Calculated properties

Q: What does r2SCAN+rVV10 give for KSc4O2N3 in R-3m?
A: The volume per atom is 12 Å³ per atom.

Q: What does HSE06 hybrid DFT give for ordered Cd0.8Zn0.2S in R3m?
A: The calculated direct gap Eg^dir is 2.20 eV and the calculated electronic band gap Eg with SOC included is 2.18 eV.

Q: What does the study of a defect (r2SCAN+rVV10, against HSE06's band edges) give for a hydrogen interstitial defect in P2Te3 in P21/c?
A: The E_form (mid-gap Fermi level, growth conditions favoring the defect) is 1.13 eV.

Q: What does r2SCAN meta-GGA give for Ni2SnTe3 in P21?
A: The volume per atom is 21 Å³ per atom.

Task: estimate the r2SCAN meta-GGA result for a neutral carbon vacancy in HfNb2C2 in R-3m (C-rich).
Answer: formation enthalpy 2.6 eV

Task: estimate the r2SCAN+rVV10 result for CsPr3CTe3 in P63/m.
Answer: mass per unit volume 5.69 g cm⁻³ and energy relative to the most stable decomposition products 107 meV per atom

Q: What does r2SCAN meta-GGA give for a BiCuBr4(101) slab in I41/a?
A: The surface energy per unit area is 0.1 J/m2.

Q: What does HSE06 hybrid DFT give for BaLa6O4(PO4)4 in P-1?
A: The calculated band gap is 6.7 eV.